Calculations on the (100) surface of SnHfO4 (space group Cmmm) (10.2 Å film) with DFT (LDA) (remark: doubtful: it includes the strain energy of another functional's geometry) yield a surface energy per unit area of 1.3 J m⁻².